Simulation summary

Compound & Symmetry & Case & Functional & Remark & Result \\
\hline
orthorhombic ordered W$_{0.5}$Mo$_{0.5}$O$_{2}$ & Amm2 & - & rev-vdW-DF2 & - & hole mass (harmonic mean over directions) 0.492 m_e \\
tetragonal CsAgCdSe$_{2}$ & I$\bar{4}$m2 & - & PBEsol & - & hole mass (harmonic mean over directions) 0.410 m_e; shear modulus (Hill average) 13.66 GPa; Young's modulus (Hill average) 35.28 GPa; elastic constant C11 62.54 GPa; elastic constant C12 13.68 GPa \\
rhombohedral PbSrPBr & R3m & - & N12 & - & hole mass (harmonic mean over directions) 0.796 m_e; shear modulus (Hill average) 12.66 GPa; Young's modulus (Hill average) 31.64 GPa; elastic constant C11 57.71 GPa; elastic constant C12 15.87 GPa \\
monoclinic TeAsI & P2$_{1}$/m & under biaxial strain of +2.4% in the (100) plane & HLE16 & - & hole mass (harmonic mean over directions) 3.353 m_e \\
orthorhombic ordered AlP$_{0.625}$As$_{0.375}$ & Amm2 & fixed Al$_{8}$P$_{5}$Sb$_{3}$ cell & mBJ & - & hole mass (harmonic mean over directions) 0.364 m_e \\
trigonal ScBi$_{3}$Sb$_{2}$Se$_{9}$ & P3m1 & - & r2SCAN+D3(BJ) & - & hole mass (harmonic mean over directions) 0.458 m_e \\
monoclinic C$_{6}$H$_{4}$BBrO$_{2}$ & C2/c & (001) in-plane biaxial strain of -2.25%, no out-of-plane cell relaxation & LDA & doubtful & hole mass (harmonic mean over directions) 3.056 m_e \\
triclinic C$_{18}$H$_{12}$N$_{4}$ & P$\bar{1}$ & under biaxial strain of +1.5% in the (001) plane & r2SCAN+rVV10 & doubtful & hole mass (harmonic mean over directions) 1.035 m_e \\